formula, system, functional, remark, result
low-cristobalite SiO₂(101) surface with 4.9 F per 100 Å², "etch step (*O)3SiF + ClF3(g) → (*O)2SiF2 + *OClF2 (ClF3 breaking the Si-O back bond), 1.63 nm² cell", r2SCAN+rVV10, -, zero-point correction to the activation barrier (from the adsorbed state) 0.00 eV; zero-point correction to the transition-state energy (relative to the separated reactants) 0.02 eV; zero-point correction to the adsorption energy before reaction 0.02 eV
pristine Ru(0001) surface, "etch step CH3Cl(g) → CH3 (on 3 Ru) + Cl (on 3 Ru) (CH3Cl breaking its C-Cl bond), 1.01 nm² cell", r2SCAN+rVV10, -, zero-point correction to the activation barrier (from the adsorbed state) -0.13 eV; zero-point correction to the transition-state energy (relative to the separated reactants) -0.10 eV; zero-point correction to the adsorption energy before reaction 0.03 eV; zero-point correction to the reaction energy (from the separated reactants to the product) -0.10 eV
"m-HfO₂(-111) surface with mixed hydroxylation, 2.3 bridging and 2.3 terminal OH per nm²", "reaction O-H* + TiCl4 → O-TiCl3* + HCl (first ligand exchange), 1.31 nm² cell", r2SCAN+rVV10, -, zero-point correction to the activation barrier (from the adsorbed state) -0.10 eV; zero-point correction to the transition-state energy (relative to the separated reactants) -0.07 eV; zero-point correction to the adsorption energy before reaction 0.03 eV; zero-point correction to the reaction energy (from the separated reactants to the separated products) -0.10 eV
(001)-oriented Si with an otherwise Cl-saturated 2×1 surface reconstruction, "reaction NH3(g) → NH2* + H* (dissociative adsorption) at the two atoms of one dimer (bare Si and bare Si), 2.36 nm² cell", r2SCAN+rVV10, -, zero-point correction to the activation barrier (from the adsorbed state) -0.21 eV; zero-point correction to the transition-state energy (relative to the separated reactants) -0.06 eV; zero-point correction to the adsorption energy before reaction 0.15 eV; zero-point correction to the reaction energy (from the separated reactants to the product) -0.01 eV
"fluorinated α-Al2O3(1-102), with 8.2 terminal F and 8.2 bridging F per nm²", "etch step *AlF3 + HCl(g) → *AlF3-Cl + H (on 1 O) (HCl splitting its H-Cl bond), 1.22 nm² cell", r2SCAN+rVV10, "the saddle covers only a later part of the step; the surface is metastable, as it has a lower form", zero-point correction to the activation barrier (from the adsorbed state) -0.02 eV; zero-point correction to the transition-state energy (relative to the separated reactants) 0.03 eV
Si(001)-(2×1) with all other surface sites capped by H, "reaction NH3(g) → NH2* + H* (dissociative adsorption; NH2 goes to the Si atom and H to the Ge atom) at the two atoms of one dimer (bare Si and bare Ge), 2.36 nm² cell", r2SCAN+rVV10, -, zero-point correction to the activation barrier (from the adsorbed state) -0.21 eV; zero-point correction to the transition-state energy (relative to the separated reactants) -0.07 eV; zero-point correction to the adsorption energy before reaction 0.15 eV; zero-point correction to the reaction energy (from the separated reactants to the product) -0.02 eV
"clean Si(001)-2×1, strained by +1.5% in its plane", "reaction As (second layer) + Si (top layer) → As (top layer) + Si (second layer) (direct exchange between the top two layers; the two bonded atoms swap places directly, with no adatom or vacancy to help), 2.44 nm² cell", r2SCAN+rVV10, a bare dimer is flat rather than buckled in some state; its electronic state is in doubt; on this stretched face a flat dimer may be lower, zero-point correction to the activation barrier -0.01 eV
otherwise hydrogen-covered 4H-SiC(0001), "reaction C2H5* → H* + C2H4(g) (β-hydride elimination; the group's β H atom goes to the Si atom that bore the alkyl) at two neighbouring top atoms (Si-C2H5 and Si-H), 0.98 nm² cell", r2SCAN+rVV10, -, zero-point correction to the activation barrier -0.14 eV; zero-point correction to the reaction energy (to the separated products) -0.18 eV